Calculated properties

[DFT-r2SCAN] Hf2PtGa2 intermetallic [P4/mbm, #127]: electric field gradient Vzz at Pt = -8.32 ×10²¹ V/m², quadrupole asymmetry parameter for platinum = 0.00
[r2SCAN+rVV10] Br2 Hg1 I1 K1 [P21/m, #11]: electric field gradient Vzz at Hg = -26.3 ×10²¹ V/m², quadrupole asymmetry parameter for mercury = 0.88
[DFT-r2SCAN] Mg3Rh2AuIn3 intermetallic [P-62m, #189]: electric field gradient Vzz at Au = 20.6 ×10²¹ V/m², quadrupole asymmetry parameter for gold = 0.00, modulus of the gold nuclear quadrupole coupling e²Qq/h = 272 MHz, max. NQR freq. (Au) = 136 MHz
[DFT-r2SCAN] Ca2Pt2In intermetallic [Immm, #71]: electric field gradient Vzz at Pt = 29.6 ×10²¹ V/m², quadrupole asymmetry parameter for platinum = 0.92
[r2SCAN+rVV10] TlAg2OsCl8 (thallium silver osmium chloride) [P-1, #2]: electric field gradient Vzz at Tl = -8.41 ×10²¹ V/m², electric field gradient Vzz at Os = 6.00 ×10²¹ V/m², quadrupole asymmetry parameter for osmium = 0.58
[DFT-r2SCAN] Y2Ag3Au2 intermetallic [Cmmm, #65]: electric field gradient Vzz at Au = 32.1 ×10²¹ V/m², quadrupole asymmetry parameter for gold = 0.96, modulus of the gold nuclear quadrupole coupling e²Qq/h = 424 MHz, max. NQR freq. (Au) = 242 MHz
[DFT-r2SCAN] YZrIr4 intermetallic [F-43m, #216]: electric field gradient Vzz at Ir = -21.9 ×10²¹ V/m², quadrupole asymmetry parameter for iridium = 0.00, modulus of the iridium nuclear quadrupole coupling e²Qq/h = 432 MHz, max. NQR freq. (Ir) = 216 MHz
[DFT-r2SCAN] Sc4NiRu intermetallic [P4/mmm, #123]: electric field gradient Vzz at Ni = 1.11 ×10²¹ V/m², quadrupole asymmetry parameter for nickel = 0.00, modulus of the nickel nuclear quadrupole coupling e²Qq/h = 4.35 MHz, max. NQR freq. (Ni) = 2.17 MHz
[DFT-r2SCAN] LaIr3Ge2 [P6/mmm]: electric field gradient Vzz at Ir = -9.03 ×10²¹ V/m², quadrupole asymmetry parameter for iridium = 0.89
[DFT-r2SCAN] Ta2Rh2Au intermetallic [P4/mbm, #127]: electric field gradient Vzz at Au = 13.6 ×10²¹ V/m², quadrupole asymmetry parameter for gold = 0.00, modulus of the gold nuclear quadrupole coupling e²Qq/h = 180 MHz, max. NQR freq. (Au) = 89.9 MHz
[DFT-r2SCAN] LaIr2Zn9 intermetallic [I41/amd, #141]: electric field gradient Vzz at Ir = 17.4 ×10²¹ V/m², quadrupole asymmetry parameter for iridium = 0.59, modulus of the iridium nuclear quadrupole coupling e²Qq/h = 344 MHz, max. NQR freq. (Ir) = 182 MHz
[DFT-r2SCAN] FeNiPt2 intermetallic [P4/mmm, #123]: electric field gradient Vzz at Pt = 8.71 ×10²¹ V/m², quadrupole asymmetry parameter for platinum = 0.00
[DFT-r2SCAN] Pd4PtBi2 [C2/m]: electric field gradient Vzz at Pt = -16.2 ×10²¹ V/m², quadrupole asymmetry parameter for platinum = 0.31
[DFT-r2SCAN] YPt2Al9 intermetallic [I41/amd, #141]: electric field gradient Vzz at Pt = 11.9 ×10²¹ V/m², quadrupole asymmetry parameter for platinum = 0.04
[DFT-r2SCAN] CaLaPtAg intermetallic [Amm2, #38]: electric field gradient Vzz at Pt = -26.0 ×10²¹ V/m², quadrupole asymmetry parameter for platinum = 0.58
[r2SCAN+rVV10] La6OsCl10 [P-1]: electric field gradient Vzz at Os = 88.4 ×10²¹ V/m², quadrupole asymmetry parameter for osmium = 0.19, modulus of the osmium nuclear quadrupole coupling e²Qq/h = 1839 MHz, max. NQR freq. (Os) = 925 MHz
[DFT-r2SCAN] Ba8MgAu2 intermetallic [C2/m, #12]: electric field gradient Vzz at Au = -18.8 ×10²¹ V/m², quadrupole asymmetry parameter for gold = 0.07
[DFT-r2SCAN] MoPd6Pt2 [C2/m]: electric field gradient Vzz at Pt = -8.77 ×10²¹ V/m², quadrupole asymmetry parameter for platinum = 0.37
[r2SCAN+rVV10] Au2 Ge1 S3 [Cmc21, #36]: electric field gradient Vzz at Au = -43.4 ×10²¹ V/m², quadrupole asymmetry parameter for gold = 0.36, modulus of the gold nuclear quadrupole coupling e²Qq/h = 574 MHz, max. NQR freq. (Au) = 293 MHz
[DFT-r2SCAN] ErPt3 [Pm-3m]: electric field gradient Vzz at Pt = -9.32 ×10²¹ V/m², quadrupole asymmetry parameter for platinum = 0.00
[DFT-r2SCAN] Ba6IrF (barium iridium fluoride) [R-3, #148]: electric field gradient Vzz at Ba = -3.81 ×10²¹ V/m², quadrupole asymmetry parameter for barium = 0.64, modulus of the barium nuclear quadrupole coupling e²Qq/h = 21.7 MHz, max. NQR freq. (Ba) = 11.6 MHz, electric field gradient Vzz at Ir = -0.23 ×10²¹ V/m², quadrupole asymmetry parameter for iridium = 0.00
[DFT-r2SCAN] NiPtZn6 intermetallic [Fmmm, #69]: electric field gradient Vzz at Pt = -11.6 ×10²¹ V/m², quadrupole asymmetry parameter for platinum = 0.16
[r2SCAN+rVV10] FrAuO2 (francium gold oxide) [Cmcm, #63]: electric field gradient Vzz at Au = -14.6 ×10²¹ V/m², quadrupole asymmetry parameter for gold = 0.72, modulus of the gold nuclear quadrupole coupling e²Qq/h = 192 MHz, max. NQR freq. (Au) = 104 MHz
[DFT-r2SCAN] Zr4AuGa3 intermetallic [Pmm2, #25]: electric field gradient Vzz at Au = -14.1 ×10²¹ V/m², quadrupole asymmetry parameter for gold = 0.23, modulus of the gold nuclear quadrupole coupling e²Qq/h = 187 MHz, max. NQR freq. (Au) = 94.1 MHz
[DFT-r2SCAN] HfRhIrAl intermetallic [I-4m2, #119]: electric field gradient Vzz at Ir = 7.04 ×10²¹ V/m², quadrupole asymmetry parameter for iridium = 0.00, modulus of the iridium nuclear quadrupole coupling e²Qq/h = 139 MHz, max. NQR freq. (Ir) = 69.4 MHz
[DFT-r2SCAN] Mg2IrAu intermetallic [P4/mmm, #123]: electric field gradient Vzz at Ir = -10.4 ×10²¹ V/m², quadrupole asymmetry parameter for iridium = 0.00
[DFT-r2SCAN] Zr2MnIr3Si4 (zirconium manganese iridium silicide) [P-4m2, #115]: electric field gradient Vzz at Mn = -0.23 ×10²¹ V/m², quadrupole asymmetry parameter for manganese = 0.14
[DFT-r2SCAN] Ir1 La3 Pt1 Rh1 Sn3 [P-6, #174]: electric field gradient Vzz at Ir = 46.7 ×10²¹ V/m², quadrupole asymmetry parameter for iridium = 0.00, modulus of the iridium nuclear quadrupole coupling e²Qq/h = 922 MHz, max. NQR freq. (Ir) = 461 MHz, electric field gradient Vzz at Pt = 43.4 ×10²¹ V/m², quadrupole asymmetry parameter for platinum = 0.00
[DFT-r2SCAN] La7YCo3 intermetallic [P3m1, #156]: electric field gradient Vzz at Y = 0.66 ×10²¹ V/m², quadrupole asymmetry parameter for yttrium = 0.00, electric field gradient Vzz at Co = -1.99 ×10²¹ V/m², quadrupole asymmetry parameter for cobalt = 0.17, modulus of the cobalt nuclear quadrupole coupling e²Qq/h = 20.2 MHz, max. NQR freq. (Co) = 4.33 MHz
[DFT-r2SCAN] La2Ni3AuGa4 intermetallic [P-4m2, #115]: electric field gradient Vzz at Au = 5.03 ×10²¹ V/m², quadrupole asymmetry parameter for gold = 0.00
[DFT-r2SCAN] Pd2PtTe2 (palladium platinum telluride) [Ibam, #72]: electric field gradient Vzz at Pt = -8.67 ×10²¹ V/m², quadrupole asymmetry parameter for platinum = 0.86
[r2SCAN+rVV10] Y7OsBr12 (yttrium osmium bromide) [R-3, #148]: electric field gradient Vzz at Os = -13.2 ×10²¹ V/m², quadrupole asymmetry parameter for osmium = 0.00, modulus of the osmium nuclear quadrupole coupling e²Qq/h = 274 MHz, max. NQR freq. (Os) = 137 MHz